Within DFT-r2SCAN, tetragonal Gd3NiAg2 (space group P4/mmm) is found to have a volume of 22.7 Å³/atom.
Within AM05, La3Cd (space group Pm-3m) is found to have an E_form of -0.13 eV per atom.
Within PET-MAD-S 1.6 (machine-learned potential), Sc2AlN3 (space group I4/mmm) (+0.75% uniaxial strain along [001]) is found to have a lowest zone-center optical phonon frequency (negative if imaginary) of 100.5 cm-1.
Within r²SCAN+D4, monoclinic Mg2Cd2Zn2SO5 (space group C2) (remark: doubtful) is found to have an average high-frequency dielectric constant of 4.521 and a static refractive index n(0) averaged over directions of 2.126.
Within DFT-HSE06, tetragonal AgBSiO4 (space group I-4) is found to have a calculated band gap Eg of 4.45 eV.
Within DFT-PBEsol, tetragonal ScPSe (space group I4/mmm) is found to have a bulk elastic modulus of 96 GPa.
trigonal Cs3Nb2BiO9 (space group P-3m1) was studied in DFT-r2SCAN, where its volume equals 14.6 Å³/atom.
tetragonal CdBeZn2O4 (space group I-42m) was studied in r²SCAN+rVV10, where its average electron effective mass equals 0.25 m_e.
Within DFT-PBEsol, tetragonal titanium orthosilicate (space group I-4) is found to have a lowest zone-center optical phonon frequency (negative if imaginary) of 20.25 cm-1, an average high-frequency dielectric constant of 2.598, a static refractive index n(0) averaged over directions of 1.612 and a birefringence (ne − no) of 0.000.
Within DFT-HSE06, tetragonal TaVCrRu (space group P4mm) (remark: without LO-TO splitting) is found to have a highest phonon wavenumber at q = 0 (without LO–TO splitting) of 366 cm-1.
Y2Zn2NiPtGe4 (space group C222) was studied in DFT-PBEsol, where its E_form equals -0.67 eV per atom.
Within DFT-PBEsol, AgCuMgSiSe4 (space group I-4) (remark: without LO-TO splitting) is found to have a highest phonon wavenumber at q = 0 (without LO–TO splitting) of 397 cm-1.